1. intermetallic RhPt5 (Cmmm, #65): PBEsol θ_D from the mean sound velocity 281.2 K
2. magnesium cadmium zinc selenide MgCd2ZnSe4 (R3m, #160): PBEsol θ_D from the mean sound velocity 208.6 K
3. intermetallic W2RuPt (P4/mmm, #123): PBEsol θ_D from the mean sound velocity 423.4 K
4. intermetallic TiRhZn (C2/c, #15): HSE06 θ_D from the mean sound velocity 352.1 K
5. indium gallium antimonide In4GaSb5 (Imm2, #44): PBEsol θ_D from the mean sound velocity 204.0 K
6. NaGeP (R3m, #160): vdW-DF θ_D from the mean sound velocity 323.3 K
7. lanthanum scandium oxide LaScO3 (P-6m2, #187): SOGGA θ_D from the mean sound velocity 381.2 K
8. Rb6Au4BrCl (I4/mmm, #139): PBEsol θ_D from the mean sound velocity 129.7 K
9. LiBSe2 (I-42d, #122): SOGGA11 θ_D from the mean sound velocity 320.1 K
10. Al2BiSbO8 (Cmmm): r2SCAN θ_D from the mean sound velocity 634.9 K
11. CsIBr2 (R-3m, #166): HSEsol θ_D from the mean sound velocity 107.0 K
12. RbLi2AsBr6 (R-3, #148): optB88-vdW θ_D from the mean sound velocity 164.7 K
13. 4H-SiC, initial structure: P63mc: r2SCAN θ_D from the mean sound velocity 1194 K; vs measured: Debye temperature = 1300 K (4H, 300 K)
14. Na2ScSbSe4 (P2/m, #10): PBEsol θ_D from the mean sound velocity 273.6 K
15. intermetallic LaPdZn2Al (Imm2, #44): r2SCAN θ_D from the mean sound velocity 222.4 K
16. Zn7S4Se3 (R3m, #160): PBEsol θ_D from the mean sound velocity 313.2 K
17. NbPt (P4/nmm): HSEsol θ_D from the mean sound velocity 273.4 K
18. zirconium titanium platinum silicide ZrTi2Pt3Si3 (P3m1, #156): PBEsol θ_D from the mean sound velocity 358.7 K
19. tungsten aluminum oxide WAlO4 (C2/m, #12): PBEsol θ_D from the mean sound velocity 667.0 K
20. Mg5STe4 (I-4m2): PBEsol θ_D from the mean sound velocity 196.7 K
21. scandium gallium aluminum nitride ScGa2AlN4 (I-4, #82): PBEsol θ_D from the mean sound velocity 580.3 K
22. intermetallic CdZrNi2 (P4/mmm, #123): HSE06 θ_D from the mean sound velocity 293.9 K
23. SiSn (Pnnm, #58): PET-OMAD-S (machine-learned potential) θ_D from the mean sound velocity 279.4 K
24. scandium chromium nitride Sc2CrN3 (C2/m, #12): PBEsol θ_D from the mean sound velocity 883.1 K
25. KNa4CuO2Se (P4/mmm, #123): PBEsol θ_D from the mean sound velocity 302.1 K
26. Sc2SiTe (R3m, #160): PBEsol θ_D from the mean sound velocity 320.8 K
27. Ca2SnSe2S2 (Pbam): HISS θ_D from the mean sound velocity 311.0 K
28. lithium magnesium zinc antimonide Li2MgZnSb2 (P-4m2, #115): SOGGA θ_D from the mean sound velocity 293.4 K
29. SrN3Cl (P21/m): PBEsol θ_D from the mean sound velocity 353.5 K
30. intermetallic TiRu3RhAl3 (Amm2, #38): PBEsol θ_D from the mean sound velocity 524.1 K
31. nickel phosphide NiP2 (Pnnm, #58): r2SCAN θ_D from the mean sound velocity 621.6 K
32. Ga2AlB2P5 (R3m, #160): PBEsol θ_D from the mean sound velocity 564.5 K